DFT results

ωB97M-V//r2SCAN+rVV10 gives SiH2(NEt2)2 adsorbed on Ge(100)-(2×1), with one H on each dimer atom (non-dissociative adsorption, θ = 0.39 nm⁻²) (remark: not checked against measurements) an E_ads (negative for stable adsorption) of -0.77 eV.
vdW-DF2 predicts that WOCl4 on clean CoSi2(111) with a Si-Co-Si trilayer termination (non-dissociative adsorption, θ = 0.91 nm⁻²) (remark: not checked against measurements; partly dissociated, with a bond stretched by over 18%; at best metastable, as a reacted form is lower in r2SCAN+rVV10) has an E_ads (negative for stable adsorption) of -0.85 eV.
rev-vdW-DF2 gives Si2Cl6 adsorbed on a silicon-terminated NiSi2(111) slab precovered with 7.8 chlorine atoms per nm² (slab area 1.15 × 10⁻¹⁴ cm² per cell) (remark: this method missed its lab check on clean surfaces) an adsorption energy (negative values indicate binding) of -0.35 eV and a change in adsorbate binding energy from the clean surface (positive = weakened, negative = strengthened) of 0.15 eV.
ωB97M-V//r2SCAN+rVV10 gives W(CO)6 adsorbed at the bare (110) facet of In0.5Ga0.5As (non-dissociative adsorption, θ = 0.69 nm⁻²) (remark: the same calculation in r2SCAN+rVV10 missed its lab check; the alloy is an ordered stand-in) an E_ads (negative for stable adsorption) of -0.69 eV.
RPBE//rev-vdW-DF2 predicts that SiH2I2 on Si-terminated tetragonal MoSi2(112) in the presence of preadsorbed fluorine (14.5 × 10¹⁴ atoms/cm²) (slab area 1.24 × 10⁻¹⁴ cm² per cell) (remark: the same calculation in rev-vdW-DF2 missed its lab check on clean surfaces; the surface itself rearranges; an adsorbed state may be short-lived; the layer has a lower arrangement that the search missed; may include a further rebuilding of the surface) has an adsorption energy (negative values indicate binding) of 0.19 eV and a change in adsorbate binding energy from the clean surface (positive = weakened, negative = strengthened) of 0.02 eV.
r2SCAN+rVV10 predicts that GeH4 adsorbed on GaN(0001) with NH2 on 3/4 of the top Ga atoms and NH3 on the remaining 1/4 (non-dissociative adsorption, θ = 0.95 nm⁻²) (remark: not checked against measurements; the slab has an unscreened polarization field) has an E_ads (negative for stable adsorption) of -0.22 eV.
rev-vdW-DF2//r2SCAN+rVV10 gives CoCp2 adsorbed on bare rutile TiO2(110) (non-dissociative adsorption, θ = 0.87 nm⁻²) (remark: not checked against measurements; the gap nearly closes, so it's sensitive to the cell and method; depends on the slab's thickness) an E_ads (negative for stable adsorption) of -1.48 eV.
optB88-vdW//rev-vdW-DF2 predicts that Ru(acac)3* on Ru(0001) with 15.7 Zn* per nm² (1.59 nm² cell, acac: acetylacetonate) (remark: the same calculation in rev-vdW-DF2 missed its lab check on clean surfaces) has an adsorption energy (negative values indicate binding) of -0.76 eV.
optB88-vdW//rev-vdW-DF2 gives Si2H6 adsorbed on Mo(321) precovered with 3.6 N(CH3)2 per nm² (1.11 nm² cell) (remark: the same calculation in rev-vdW-DF2 missed its lab check on clean surfaces; an adsorbed state may be short-lived; only a state on top of the layer, and a chemisorbed one may have been missed; it may split as it lands) an adsorption energy (negative values indicate binding) of -0.40 eV.
r2SCAN+rVV10 gives acetic acid adsorbed on AlN(0001), with OH on three in four of the top Al atoms and H2O on the rest (non-dissociative adsorption, θ = 1.00 nm⁻²) (remark: not checked against measurements; the slab has an unscreened polarization field; the surface is metastable, as it has a lower form; at best metastable, as a reacted form is lower in r2SCAN+rVV10) an E_ads (negative for stable adsorption) of -0.93 eV.
HSE06-D3//r2SCAN+rVV10 predicts that SiMeCl3 adsorbed on bare monoclinic HfO2(-111) (non-dissociative adsorption, θ = 0.76 nm⁻²) (remark: not checked against measurements; at best metastable, as a reacted form is lower in r2SCAN+rVV10) has an E_ads (negative for stable adsorption) of -1.79 eV.
ωB97M-V//r2SCAN+rVV10 gives CoCp(CO)2 adsorbed on Si0.5Ge0.5(100), with OH on each dimer's Si and H on its Ge, on alternate sides of the row (non-dissociative adsorption, θ = 0.82 nm⁻²) (remark: not checked against measurements; one random arrangement of the alloy) an E_ads (negative for stable adsorption) of -0.69 eV.